Simulation summary

regular Si-Si bond near the SiO2/Si(001) interface (model 3), 1.6 Å into the Si from interface 1, total charge 0, reaction: Si-Si + HCl → Si-Cl + H-Si by HSE06 (remark: one path at one site in one model; more than one step, with one saddle converged; not checked against measurements) -> E_TS relative to neutral site + HCl(g) 2.25 eV